First-principles data

crystal	symmetry	system	theory	remark	work function φ [eV]
RuZn$_4$ intermetallic	#87	(110) face, 13.2 Å slab	HSE06	-	3.33
MgFeRhPt intermetallic	#216	(110) face, 6.4 Å slab	PBEsol	-	4.55
ScAgZn$_2$ intermetallic	#225	(110) face, 4.5 Å slab	HSE06	-	3.94
manganese nitride Mn$_3$N	#187	(11$\bar{2}$0) face, 7.7 Å slab	r2SCAN	doubtful	3.70
RuIrCuAl	P4mm	(110) surface, 10.1 Å film	r²SCAN+D3(BJ)	-	4.91
La₂FeSnO₆(112̄0) slab	#148	8.7 Å film	r2SCAN	not the ground state; doubtful: the cell's symmetry or starting geometry may have kept it from a lower structure	4.61
SrYZn2Ga2	P-3m1	(11-20) surface, 8.9 Å film	r2SCAN	-	3.57
TiIr	-	(010) film, about 8 Å thick ({110} on the underlying tetragonal axes)	HSE06	-	4.50
Pd$_3$CuIn$_2$ intermetallic	#123	(110) face, 6.9 Å slab	r²SCAN+SOC	-	4.63
potassium terbium sulfide KTbS$_2$	#166	(11$\bar{2}$0) face, 4.0 Å slab	PBEsol	doubtful: the run may have ended in a false, metastable or unconverged electronic or spin state	3.68
Au$_5$Zn$_2$Al$_2$ intermetallic	#12	(001) face, 20.7 Å slab	r²SCAN+SOC	-	4.52
hafnium sulfide HfS$_2$	-	niobium-on-hafnium substitution (NbHf) in a sheet, substitution level 1/16	TM	-	5.45
WMoIrAg intermetallic	#51	(100) face, 8.9 Å slab	LDA	-	5.22
LuFe4Ge2	P42/mnm	(100) surface, 3.5 Å film	r2SCAN	doubtful	4.36
Co$_4$PdAl$_5$ intermetallic	#123	(101) face, 5.5 Å slab	r²SCAN+rVV10	-	4.15
CaScCu$_2$Ga$_2$ intermetallic	#164	(11$\bar{2}$0) face, 6.4 Å slab	r²SCAN+D3(BJ)-ATM	-	4.05
NiAs-type CoSb	#194	(11$\bar{2}$0) face, 9.6 Å slab	r²SCAN+rVV10	-	4.89
Sc2Mn2CSi2	I4/mmm	(100) surface, 7.5 Å film	PBEsol	-	3.99
ZrHf$_4$Se$_8$Te$_2$	-	neutral vacancy on the selenium sublattice (VSe) (site 8 of 8) in a sheet, periodic cell with 30 atoms	r2SCAN	-	4.71
MoPt2Si2Ge	-	(010) film, about 9 Å thick (on the ordered crystal's own axes), with Sn for the outermost Si	MS-PBEl	-	4.33
PdSeO$_3$	-	neutral vacancy on the palladium sublattice (VPd) in a sheet, periodic cell with 40 atoms	PBEsol	doubtful	5.47
Ru$_4$Co intermetallic	-	slab cut parallel to the (0001) plane, slab thickness ca. 11 Å, Miller indices {111} in the underlying cubic lattice, Ir substitution at the outermost Ru positions	r2SCAN	doubtful	5.36
HfZrSn intermetallic	#129	(001) face, 7.9 Å slab	PBEsol	-	3.74
Ni$_6$GaAl$_5$ intermetallic	#65	(010) face, 18.3 Å slab	PBEsol	-	4.81
Th$_2$S$_2$SeH$_2$	-	bismuth-on-selenium substitution (BiSe) in a sheet, substitution level 1/4	rMS-RPBEl	-	6.45
Hf2SSe3	-	As substituting for S in a sheet, 25% As	LDA	doubtful	6.03
Nb$_2$Ru intermetallic	-	slab cut parallel to the (001) plane, ~10 Å thick, outermost Nb replaced by Ta	HSE06	-	4.31
MgZr$_3$Co$_2$ intermetallic	#123	(101) face, 5.9 Å slab	r2SCAN	doubtful	3.78
Co$_4$CuAl$_5$ intermetallic	#123	(101) face, 11.1 Å slab	r2SCAN	-	4.18
PdNiSn$_2$ intermetallic	#164	(10$\bar{1}$0) face, 13.9 Å slab	HSE12s	doubtful	4.22
HfTa2MoC4	C2/m	(010) surface, 6.3 Å film	HSE12+SOC	-	4.02
InTi$_4$GeC$_2$	#187	(11$\bar{2}$0) face, 7.7 Å slab	HISS	-	3.39